DFT results

With HSE06 on r²SCAN geometries, we obtain for an In atom (with a share of the trapped electrons; neighbours O at 2.14, 2.14, 2.15 and 2.16 Å; nearest metal In at 3.13 Å; 1.84 Å from the defect) at an O vacancy (charge 0; the missing O was bonded to 3 In; nearest metals In at 1.8 Å, In at 2.3 Å, In at 2.3 Å, In at 3.1 Å and In at 3.6 Å) in amorphous In-Ga-Zn oxide (In:Ga:Zn = 10:1:1) (remark: such values missed their lab check, which had only other elements; a learned potential made the glass; it may ionize in a larger cell) a quadrupole coupling C_Q of ¹¹⁵In of 247 MHz and a field-gradient asymmetry η of 0.64.
Calculations on the reaction O-H* + SiMe3Cl → O-SiMe3* + HCl (SiMe3Cl = chlorotrimethylsilane) on amorphous SiO2 with 4.1 OH per nm² (1.45 nm² cell, gas at 10 Pa) with transition-state theory on HSE06-D3(BJ)//r²SCAN+rVV10 (remark: r2SCAN+rVV10 missed its lab check on sticking probabilities; one patch of a glass that a learned potential made; the slab has a lower form) yield a log10 of the net rate per site in s⁻¹, ignoring competing reactions (150 °C) of -8.4, a log10 of the net rate per site in s⁻¹, ignoring competing reactions (250 °C) of -6.9, a log10 of the net rate per site in s⁻¹, ignoring competing reactions (350 °C) of -5.9 and a log10 of the net rate per site in s⁻¹, ignoring competing reactions (450 °C) of -5.2.